DFT results

We ran DFT-PBEsol on tetragonal LaCa₄Se₅ in I4/mmm and found that its N(E) within ~0.4 eV of E_F is 0.193 states/eV per atom.

When a (010)-oriented film of CaO₃ (around 9 angstroms thick, outermost oxygen swapped out for selenium) is calculated with v2-sregTM, the ionization energy is 6.05 eV.

When the (100) surface of orthorhombic SnCo₂Zr₂ in Cmmm (film thickness 3.9 Å) is calculated with DFT (LDA), the γ_surf is 2.21 J m⁻².

We ran hybrid DFT (HSE06) on hexagonal Ga₃HgAgBa in P6₃/mmc and found that its ΔE_f is -0.27 eV/atom.